Computed values

diamond-cubic germanium, substitutional gold atom, at the measured lattice, charge 0, spin 1/2, about Cs symmetry, nucleus: Ge with 4 Ge at 2.45 Å, 4.0 Å from the atom with the most spin, mean of 2 alike
functional: r²SCAN on HSE06 geometries
remark: sensitive to the k-mesh
Voronoi atomic spin population ρ: 0.034 electrons